Computed values

BaY2O4 in Fd-3m by MACE-MPA-0 (machine-learned potential) → shear modulus (VRH average) 33.32 GPa, Young's modulus (Voigt–Reuss–Hill average) 90.05 GPa, C<sub>11</sub> 127.0 GPa, C<sub>12</sub> 87.79 GPa, C<sub>44</sub> 47.53 GPa, Poisson's ratio (Hill) 0.351 [expt.: BaY2O4 (orthorhombic, Pnma): Young's modulus 108 GPa]
Ga<sub>2</sub>Al<sub>2</sub>As<sub>3</sub>Bi in Cmm2 by DFT (LDA) → shear modulus (VRH average) 35.52 GPa, Young's modulus (Voigt–Reuss–Hill average) 90.29 GPa, Poisson's ratio (Hill) 0.271, polycrystalline longitudinal sound velocity 4.591 km/s, transverse wave speed c<sub>T</sub> in a polycrystalline solid 2.574 km/s, elastic Debye temperature θ<sub>D</sub> 294.5 K